With PBEsol on HSE06 geometries, we obtain for a Ca substitutional on Ga neighboring a Ge substitutional on Ga (Ca_Ga–Ge_Ga) in α-GaN (charge +1, spin 1/2, about C1 symmetry, nucleus: N with 3 Ga at 1.96 to 1.98 Å and 1 Ca at 2.25 Å, with the most spin) a ¹⁴N Fermi contact hyperfine constant of 13.3 MHz, a dipolar hyperfine coupling T of ¹⁴N (A∥ = A_iso + 2T) of 19.0 MHz, an e²Qq/h (¹⁴N) of 0.57 MHz and a spin density integrated over the atom's Voronoi cell of 0.409 electrons.